{"compound": "amorphous In2O3", "system": "In atom (bonded to 4 O; to 5 O without the defect; 2.30 Å from the defect) at an O vacancy (charge 0; the missing O was bonded to 4 In; nearest metals In at 1.9 Å, In at 2.1 Å, In at 2.3 Å, In at 2.8 Å and In at 3.9 Å)", "method": "LAK on r2SCAN geometries", "remark": "such values missed their lab check, which had only other elements; a learned potential made the glass; the structure isn't a minimum in HSE06; it may ionize in a larger cell", "¹¹⁵In NQCC (C_Q) [MHz]": -222}
{"compound": "amorphous In-Zn oxide (In:Zn = 5:1)", "system": "In atom (bonded to 6 O; to 5 O without the defect; 3.88 Å from the defect) at an O vacancy holding one H (charge +1; as H on metal; the missing O was bonded to 3 In and 1 Zn; nearest metals In at 1.8 Å, In at 2.0 Å, Zn at 2.2 Å, In at 2.4 Å and In at 3.4 Å)", "method": "r²SCAN", "remark": "such values missed their lab check, which had only other elements; a learned potential made the glass; includes a lasting rearrangement of the glass", "¹¹⁵In NQCC (C_Q) [MHz]": -255, "η (EFG)": 0.53}
{"compound": "amorphous In-Zn-O with In:Zn = 2:1", "system": "In atom (bonded to 6 O; to 5 O without the defect; 3.46 Å from the defect) at interstitial H (charge -1; as H on metal; nearest metals Zn at 1.6 Å, Zn at 2.4 Å, In at 2.7 Å, In at 3.3 Å and In at 3.4 Å)", "method": "LAK on r2SCAN geometries", "remark": "such values missed their lab check, which had only other elements; a learned potential made the glass; usually not the lowest form at this charge", "¹¹⁵In NQCC (C_Q) [MHz]": -201}
{"compound": "amorphous oxide with a metal composition of In:Ga:Zn = 3:1:1", "system": "In atom (bonded to 6 O; to 5 O without the defect; 3.14 Å from the defect) at an O vacancy (charge +2; the missing O was bonded to 3 In; nearest metals In at 2.2 Å, In at 2.5 Å, In at 3.1 Å, Ga at 3.5 Å and In at 3.5 Å)", "method": "LAK on r2SCAN geometries", "remark": "such values missed their lab check, which had only other elements; a learned potential made the glass", "¹¹⁵In NQCC (C_Q) [MHz]": 280}
{"compound": "amorphous oxide with a metal composition of In:Ga:Zn = 3:2:1", "system": "In atom (bonded to 5 O; to 6 O without the defect; 2.26 Å from the defect) at an O vacancy (charge +2; the missing O was bonded to 2 In, 1 Ga and 1 Zn; nearest metals In at 2.3 Å, In at 2.3 Å, Ga at 2.3 Å, Zn at 2.4 Å and Ga at 3.6 Å)", "method": "LAK on r2SCAN geometries", "remark": "such values missed their lab check, which had only other elements; a learned potential made the glass; includes a lasting rearrangement of the glass", "¹¹⁵In NQCC (C_Q) [MHz]": -288}
{"compound": "amorphous In-Ga oxide (In:Ga = 3:1)", "system": "In atom (bonded to 6 O at 2.16 to 2.28 Å), defect-free, quenched sample 5", "method": "LAK on r2SCAN geometries", "remark": "such values missed their lab check, which had only other elements; a learned potential made the glass", "¹¹⁵In NQCC (C_Q) [MHz]": 91}
{"compound": "amorphous In-Ga-O with In:Ga = 2:1", "system": "In atom (bonded to 6 O; 3.79 Å from the defect) at an O vacancy holding two H (charge 0; as two H on metals; the missing O was bonded to 1 In and 2 Ga; nearest metals Ga at 1.9 Å, Ga at 2.0 Å, In at 2.5 Å, In at 3.1 Å and In at 3.3 Å)", "method": "r²SCAN", "remark": "such values missed their lab check, which had only other elements; a learned potential made the glass", "¹¹⁵In NQCC (C_Q) [MHz]": -231, "η (EFG)": 0.77}